1. Al3P2As (space group P3m1): GGA-PBEsol bulk modulus 82 GPa
2. PdNiGeSi (space group Pmc2_1): MACE-MPA-0 (machine-learned potential) bulk modulus 131 GPa
3. ordered InSb0.75P0.25 (space group P-43m): DFT-LDA bulk modulus 52 GPa
4. MgCdSnGeO6 (space group R3): MACE-MPA-0 (machine-learned potential) bulk modulus 169 GPa